Mg2Os2P in No. 127; PET-OMat-S (machine-learned potential); volume: 16 Å³/atom
Y2GeS in No. 166; r2SCAN+SOC; density of states within about 0.2 eV of the Fermi level: 0.197 states/eV per atom; mean Fermi velocity: 4.959 10⁵ m/s
TaIrCu4 in F-43m; LDA; volume: 12 Å³/atom
Al4NP3 in No. 38; MACE-MPA-0 (machine-learned potential); lowest optical phonon at the zone centre (negative if imaginary): 111.0 cm⁻¹
Ti2NiAu in P4mm; PBEsol; volume: 15 Å³/atom
Sr3PdAs4 in No. 71; MACE-MPA-0 (machine-learned potential); bulk modulus: 45 GPa
LiSrZnF6 in No. 149, ε_biax = -0.75% in the (0001) plane; r²SCAN; lattice constant a: 5.095 Å; lattice constant c: 5.276 Å; density: 3.835 g/cm³; mean distance to the nearest neighbour: 1.996 Å; shortest distance from Li to its first shell of neighbours: 1.981 Å; longest distance from Li to its first shell of neighbours: 1.981 Å
Al2AsSb in No. 160, ε_[11-20] = -0.5%, uniaxial; PBEsol; volume: 26 Å³/atom
TlSrFCl2 in No. 11, with the lattice vectors of TlCdFCl2; r2SCAN+rVV10; mean distance to the nearest neighbour: 2.525 Å; mean distance from the Sr site to its first shell of neighbours: 2.231 Å
C49 TiSi2 in No. 63, ε_[001] = +3%, uniaxial; HSE06 (remark: without LO-TO splitting); highest zone-center phonon frequency: 451 cm-1
CaSc2ZrO6 in R3; HSE03; calculated band gap: 5.9 eV
ScCdGaAl in No. 47; PBEsol; density of states within about 0.2 eV of the Fermi level: 0.324 states/eV per atom; mean Fermi velocity: 7.560 10⁵ m/s; shear modulus (Hill average): 55.97 GPa; Young's modulus (Hill average): 137.4 GPa; Poisson's ratio (Hill average): 0.227; longitudinal speed of sound in a polycrystal: 5.197 km/s
Ga6Se5S in No. 156, pressure: 3 GPa; rVV10; volume: 23 Å³/atom
B2Al4Sb5As in No. 156; PBEsol; elastic constant C44: 30.82 GPa; Poisson's ratio (Hill average): 0.269; Vickers hardness (empirical estimate): 5.327 GPa; longitudinal speed of sound in a polycrystal: 4.905 km/s; transverse speed of sound in a polycrystal: 2.760 km/s; elastic Debye temperature: 315.6 K
Au2Ga2P2SbAs in P2; r²SCAN; density of states within about 0.2 eV of the Fermi level: 0.306 states/eV per atom
NbSiSe in No. 129; r2SCAN+D3(BJ); density of states within about 0.4 eV of the Fermi level: 0.413 states/eV per atom
Mg3CuZn2 in No. 123; HSE06; density of states within about 0.2 eV of the Fermi level: 0.273 states/eV per atom
HgZnSe2 in P-4m2, at 6 GPa; LDA; volume: 23 Å³/atom
chi-WCo3, ε_[0001] = -2%, uniaxial; r²SCAN; lowest optical phonon at the zone centre (negative if imaginary): 89.05 cm⁻¹
CdZn3O4 in No. 160, -2.4% equibiaxial strain in (11-20), other strain components zero; r2SCAN+D3(BJ)-ATM; energy relative to the unstrained cell: 14.76 meV/atom; mean in-plane stress, positive in tension: -7.986 GPa
YPdZnGe2 in No. 119; BLYP; density of states within about 0.2 eV of the Fermi level: 0.213 states/eV per atom
InGa3Te3S in No. 156, ε_biax = +1% in the (0001) plane; HSE06+D3; calculated band gap: 1.1 eV
HfZrMoIr in No. 216; PET-OMat-S (machine-learned potential); lowest optical phonon at the zone centre (negative if imaginary): 135.7 cm⁻¹
SrAuAs in No. 194; HSE06; formation energy: -1.0 eV/atom